PET-OMat-S (machine-learned potential) gives Cs3F2Br in P-3m1 (-3% biaxial strain in the (10-10) plane) a strain energy per atom of 5.168 meV per atom and an average in-plane stress (tensile positive) of -0.788 GPa. hybrid DFT (HSE06) predicts that SrIrCoSi2 in I-4m2 has an atomic volume of 17 Å³/atom. BEEF-vdW predicts that YCuSnSeS2 in Cc has an atomic volume of 23 Å³/atom. DD-RSH-CAM predicts that MgSc2O4 in R3m (on the lattice of MgGa2O4) has a calculated direct band gap of 7.935 eV. AM05 gives Sc2SiAl in Pmma (on the lattice of Sc2GaAl) a density of states within about 0.2 eV of the Fermi energy of 0.830 states/eV per atom. BEEF-vdW predicts that InGa2Te2 in Cm has an atomic volume of 30 Å³/atom. DFT (LDA) predicts that La4Ga2N in I4/mmm has a density of states within about 0.2 eV of the Fermi energy of 0.703 states/eV per atom. DFT-PBEsol predicts that Na2CaHfTe4 in P2/m (-0.8% biaxial strain in the (001) plane) has a strain energy per atom of 0.784 meV per atom and an average in-plane stress (tensile positive) of -0.536 GPa.